Au (Fm-3m, no. 225) | SCAN | density of states N(E) averaged over approximately E_F ± 0.2 eV 0.275 states/eV per atom | ⟨v_F⟩ 13.96 10⁵ m/s